{"formula": "AlCu", "sg": "C2/m, No. 12", "case": "Mg_Al defect, Al(4i) site with dNN = 2.43 Å (to Cu), cell angle β = 125°", "xc": "RPBE", "remark": "not checked against measurements", "defect formation energy relative to the lowest-energy Mg site at the Cu-rich limit where a native defect becomes spontaneous [eV]": 0.00, "defect formation energy relative to the lowest-energy Mg site at the Al-rich limit where a native defect becomes spontaneous [eV]": 0.00, "defect formation energy relative to the lowest-energy Mg site, with chemical potentials halfway between their extremes [eV]": 0.00}